DFT results

Al in place of Si at the Σ = 5 (310) symmetric tilt grain boundary (tilt axis [001]) in fluorite CoSi2, on a Si site at a distance of 0.2 Å from the grain boundary plane, 1 solute atom per 0.89 nm² of boundary
functional: r2SCAN
remark: not checked against measurements
ΔE_seg from a substitutional site in bulk CoSi2 (negative = attractive): -0.43 eV

Cu substituting for Co at the coincidence interface of Si-terminated CoSi2(111) with N-terminated WC-type TaN(0001), one solute atom per 0.86 nm², with TaN strained -2.2% and -2.2% to fit a 7:12 surface-cell match at 10.9° rotation
functional: r2SCAN
remark: not checked against measurements; an idealized interface, with no sites tried inside the TaN; a lower structure may exist; the clean interface may be only metastable
energy of the solute at its most stable segregation site minus that on a substitutional site in bulk CoSi2: -0.20 eV